{"compound": "ordered Si₀.₅Ge₀.₅", "space_group": "P2₁/m", "system": "+2.4% biaxial strain parallel to (001)", "method": "Tersoff (force field)", "total energy per atom referenced to zero strain [meV/atom]": 13.80, "direction-averaged in-plane stress σip (positive for tension) [GPa]": 4.176}
{"compound": "HfSiP₂I₂", "space_group": "Pm", "system": "P = 0.5 GPa", "method": "r²SCAN+D3(BJ)", "remark": "doubtful: the gap is so narrow that the bands may be crossed or inverted", "calculated energy gap [eV]": 0.07}
{"compound": "ScBi₂FeO₆", "space_group": "R3", "system": "+2% biaxial strain parallel to (0001)", "method": "DFT-PBEsol", "remark": "not the ground state", "maximum local spin moment [μB]": 3.690, "total energy per atom referenced to zero strain [meV/atom]": 9.052, "direction-averaged in-plane stress σip (positive for tension) [GPa]": 5.478}
{"compound": "Nb₃Ru₆Co₂Ni", "space_group": "Pmm2", "system": "P = 12 GPa", "method": "PET-OMat-S (machine-learned potential)", "average volume per atom [Å³/atom]": 13.4}